Within DFT-r2SCAN, LuNbGe [P4/nmm] (remark: the magnetic order is undecided) is found to have a site magnetic moment (max.) of 0.18 μ_B, a volume magnetization μ0M of 0.12 T, an abs((N_↑ − N_↓)/(N_↑ + N_↓)) at EF of 31 % and an energetic preference for ferromagnetism over the lowest-lying alternative ordering of 2.7 meV per magnetic atom.
Within r²SCAN+U+rVV10, MnSnVO6 [P21] (remark: the magnetic order is undecided) is found to have a site magnetic moment (max.) of 4.01 μ_B, a volume magnetization μ0M of 0.12 T and an energetic preference for ferromagnetism over the lowest-lying alternative ordering of -5 meV per magnetic atom.